Simulation summary

[harmonic transition-state theory on rev-vdW-DF2] elementary step cyclo[C(CHCH₂)CHCHCHCH]* → cyclo[C(CHCH)CHCHCHCH]* + H* on the Rh(100) surface (remark: this method missed its lab check on barriers): log₁₀ of the forward rate constant kf (s⁻¹) at 200 °C = 8.7, log₁₀ of the forward rate constant kf (s⁻¹) at 300 °C = 9.5, log₁₀ of the forward rate constant kf (s⁻¹) at 400 °C = 10.0, log10 of the reverse rate constant in s⁻¹ at 300 °C, per site at unit coverages = 8.5
[harmonic transition-state theory on r2SCAN+rVV10//rev-vdW-DF2] reaction Cu(hfac)(cod)* + O* → Cu(hfac)* + cyclo[CH(O)CH2CH2CHCHCH2CH2CH]* on Cu(111), cod: 1,5-cyclooctadiene, hfac: hexafluoroacetylacetonate (remark: the same calculation in rev-vdW-DF2 missed its lab check on barriers; the saddle is only one stage's, and another may be higher; the barrier may be far too high, as the path may not begin at the reactant's lowest pose; DFT didn't follow the whole path): log10 of the forward rate coefficient in s⁻¹ per surface site at 200 °C, for unit coverages of the reactants = 3.5, log10 of the forward rate coefficient in s⁻¹ per surface site at 300 °C, for unit coverages of the reactants = 5.0, log10 of the forward rate coefficient in s⁻¹ per surface site at 400 °C, for unit coverages of the reactants = 6.0, log10 of the reverse rate constant in s⁻¹ at 300 °C, per site at unit coverages = 6.8
[harmonic transition-state theory on rev-vdW-DF2] MoO₂Cl₂(ads) → MoOCl₂(ads) + O(ads) on MoSi₂(112) (tetragonal, Si termination, Cl precoverage 4.8 nm⁻²), 1.24 nm² cell (remark: this method missed its lab check on clean surfaces' barriers; the surface itself rearranges; the layer rearranges into a higher form than its reference, and a lower one may exist; the saddle has no imaginary mode on a rigid slab; may be too fast, as any rise to the separated fragments isn't counted): log₁₀ of the forward rate constant kf (s⁻¹) at 200 °C = 9.2, log₁₀ of the forward rate constant kf (s⁻¹) at 300 °C = 9.8, log₁₀ of the forward rate constant kf (s⁻¹) at 400 °C = 10.2
[harmonic transition-state theory on optB88-vdW//rev-vdW-DF2] reaction RuCl₂(CO)₃* + Al* → RuCl(CO)₃* + AlCl* on Ru(0001) precovered with 13.2 Al per nm², 1.59 nm² cell (remark: the same calculation in rev-vdW-DF2 missed its lab check on clean surfaces' barriers; an adsorbed state may be short-lived; it may split as it lands; the surface itself rearranges; the search may have missed a lower arrangement of the layer; only an estimate, as no saddle converged; may be too fast, as any rise to the separated fragments isn't counted): log10 of the forward rate coefficient in s⁻¹ per surface site at 200 °C, for unit coverages of the reactants = 10.8, log10 of the forward rate coefficient in s⁻¹ per surface site at 300 °C, for unit coverages of the reactants = 11.3, log10 of the forward rate coefficient in s⁻¹ per surface site at 400 °C, for unit coverages of the reactants = 11.6
[harmonic transition-state theory on RPBE//rev-vdW-DF2] the reaction CH2C(CH2)NH2* → CH2C(CH2)NH* + H* on Al/Cu-terminated η2-CuAl(001) (axes b < c < a): log₁₀ of the forward rate constant kf (s⁻¹) at 200 °C = 1.4, log₁₀ of the forward rate constant kf (s⁻¹) at 300 °C = 3.3, log₁₀ of the forward rate constant kf (s⁻¹) at 400 °C = 4.7, log10 of the reverse rate constant in s⁻¹ at 300 °C, per site at unit coverages = 0.4
[harmonic transition-state theory on rev-vdW-DF2] the reaction SiH4* → SiH3* + H* on Mo(110) precovered with 2.3 acac per nm², 1.75 nm² cell, acac: acetylacetonate (remark: this method missed its lab check on clean surfaces' barriers; an adsorbed state may be short-lived; it may split as it lands; the layer has a lower arrangement that the search missed; no saddle, as the path falls straight to the products): log₁₀ of the forward rate constant kf (s⁻¹) at 200 °C = 12.5, log₁₀ of the forward rate constant kf (s⁻¹) at 300 °C = 12.6, log₁₀ of the forward rate constant kf (s⁻¹) at 400 °C = 12.6
[harmonic transition-state theory on r2SCAN+rVV10//rev-vdW-DF2] the reaction Sc(N(CH3)2)3* → Sc(CH3NCH2)(N(CH3)2)2* + H* on Al/Sc-terminated Al3Sc(111) precovered with 5.4 C2H5 per nm², 2.03 nm² cell (remark: the same calculation in rev-vdW-DF2 missed its lab check on clean surfaces' barriers; the barrier may be too high, as the path starts above the reactants' lowest state; may be too fast, as any rise to the separated fragments isn't counted): log₁₀ of the forward rate constant kf (s⁻¹) at 200 °C = 0.1, log₁₀ of the forward rate constant kf (s⁻¹) at 300 °C = 2.3, log₁₀ of the forward rate constant kf (s⁻¹) at 400 °C = 3.8, log10 of the unblocked reaction probability per gas-surface encounter at 300 °C (no blocking by the layer) = -6.7
[harmonic transition-state theory on optB88-vdW//rev-vdW-DF2] reaction Ru(acac)(CO)2* → Ru(acac)(CO)* + CO* on Al/Ru-terminated RuAl(110), acac: acetylacetonate (remark: the same calculation in rev-vdW-DF2 missed its lab check on barriers): log₁₀ of the forward rate constant kf (s⁻¹) at 200 °C = 6.1, log₁₀ of the forward rate constant kf (s⁻¹) at 300 °C = 7.1, log₁₀ of the forward rate constant kf (s⁻¹) at 400 °C = 7.8, log10 of the reverse rate constant in s⁻¹ at 300 °C, per site at unit coverages = 5.0
[harmonic transition-state theory on optB88-vdW//rev-vdW-DF2] reaction cyclo[CH(Si)CHCHCHCH]* → (Cp)* + Si* on Si-terminated Mo5Si3(110) (remark: the same calculation in rev-vdW-DF2 missed its lab check on barriers): log₁₀ of the forward rate constant kf (s⁻¹) at 200 °C = 3.3, log₁₀ of the forward rate constant kf (s⁻¹) at 300 °C = 5.1, log₁₀ of the forward rate constant kf (s⁻¹) at 400 °C = 6.3, log10 of the reverse rate constant in s⁻¹ at 300 °C, per site at unit coverages = 9.1
[harmonic transition-state theory on optB88-vdW//rev-vdW-DF2] (CH₃)₂NNH₂* fragmentation step giving N(CH₃)₂* + NH₂* on an Pt(111) slab (remark: the same calculation in rev-vdW-DF2 missed its lab check on barriers; no saddle was found on the path): log₁₀ of the forward rate constant kf (s⁻¹) at 200 °C = 9.0, log₁₀ of the forward rate constant kf (s⁻¹) at 300 °C = 10.1, log₁₀ of the forward rate constant kf (s⁻¹) at 400 °C = 10.8, log10 of the reverse rate constant in s⁻¹ at 300 °C, per site at unit coverages = 8.0, log10 of the reactive sticking coefficient at 300 °C = 0.0
[harmonic transition-state theory on rev-vdW-DF2] reaction Ni(Me-amd)2* → Ni(CH3NC(CH3)NCH2)(Me-amd)* + H* on Ni/Si-terminated NiSi(111) precovered with 2.6 N(CH3)2 per nm², 1.54 nm² cell, Me-amd: N,N'-dimethylacetamidinate (remark: this method missed its lab check on clean surfaces' barriers; the surface itself rearranges; a bond is so stretched that an adsorbate may be little more than its pieces; the layer rearranges into a higher form than its reference, and a lower one may exist; only an estimate, as no saddle converged; may be too fast, as any rise to the separated fragments isn't counted): log₁₀ of the forward rate constant kf (s⁻¹) at 200 °C = 0.8, log₁₀ of the forward rate constant kf (s⁻¹) at 300 °C = 3.0, log₁₀ of the forward rate constant kf (s⁻¹) at 400 °C = 4.5
[harmonic transition-state theory on optB88-vdW//rev-vdW-DF2] the reaction AlH3(N(CH3)3)* → AlH3* + N(CH3)3* on Al-terminated Al3Ti(110) precovered with 17.9 Ti per nm², 1.4 nm² cell (remark: the same calculation in rev-vdW-DF2 missed its lab check on clean surfaces' barriers; the program warned about an electronic state; an adsorbed state may be short-lived; it may split as it lands; the surface itself rearranges; may be too fast, as any rise to the separated fragments isn't counted; further bonds break past the saddle): log₁₀ of the forward rate constant kf (s⁻¹) at 200 °C = 5.8, log₁₀ of the forward rate constant kf (s⁻¹) at 300 °C = 7.3, log₁₀ of the forward rate constant kf (s⁻¹) at 400 °C = 8.3
[harmonic transition-state theory on rev-vdW-DF2] AlHCl(a) → AlH(a) + Cl(a) on the Al-terminated (10-11) face of Ni₂Al₃ (remark: this method missed its lab check on barriers): log₁₀ of the forward rate constant kf (s⁻¹) at 200 °C = 10.0, log₁₀ of the forward rate constant kf (s⁻¹) at 300 °C = 10.4, log₁₀ of the forward rate constant kf (s⁻¹) at 400 °C = 10.7, log10 of the reverse rate constant in s⁻¹ at 300 °C, per site at unit coverages = 7.8
[harmonic transition-state theory on rev-vdW-DF2] (CH₃)₂NNH₂* → CH₃N(CH₂)NH₂* + H* on Co(0001) (remark: this method missed its lab check on barriers): log₁₀ of the forward rate constant kf (s⁻¹) at 200 °C = 5.8, log₁₀ of the forward rate constant kf (s⁻¹) at 300 °C = 7.0, log₁₀ of the forward rate constant kf (s⁻¹) at 400 °C = 7.9, log10 of the reverse rate constant in s⁻¹ at 300 °C, per site at unit coverages = 4.9, log10 of the reactive sticking coefficient at 300 °C = -0.2
[harmonic transition-state theory on RPBE//rev-vdW-DF2] reaction Ti(N(CH3)2)3(Cp)* → Ti(CH3NCH2)(N(CH3)2)2(Cp)* + H* on Si-terminated C54-TiSi2(111) precovered with 8.8 Si per nm², 1.82 nm² cell (remark: the barrier may be too high, as the path starts above the reactants' lowest state; the search may have missed a lower arrangement of the layer; may be too fast, as any rise to the separated fragments isn't counted; the reactant is unbound in this method, so this means little): log₁₀ of the forward rate constant kf (s⁻¹) at 200 °C = 6.0, log₁₀ of the forward rate constant kf (s⁻¹) at 300 °C = 7.4, log₁₀ of the forward rate constant kf (s⁻¹) at 400 °C = 8.3
[harmonic transition-state theory on rev-vdW-DF2] reaction Zr(CH3)2Cp2* + H* → Zr(CH3)Cp2* + CH4* on Al-terminated D023-ZrAl3(110) (remark: this method missed its lab check on barriers; the barrier may be far too high, as the path may not begin at the reactant's lowest pose): log10 of the forward rate coefficient in s⁻¹ per surface site at 200 °C, for unit coverages of the reactants = 4.0, log10 of the forward rate coefficient in s⁻¹ per surface site at 300 °C, for unit coverages of the reactants = 5.5, log10 of the forward rate coefficient in s⁻¹ per surface site at 400 °C, for unit coverages of the reactants = 6.5, log10 of the reverse rate constant in s⁻¹ at 300 °C, per site at unit coverages = -4.4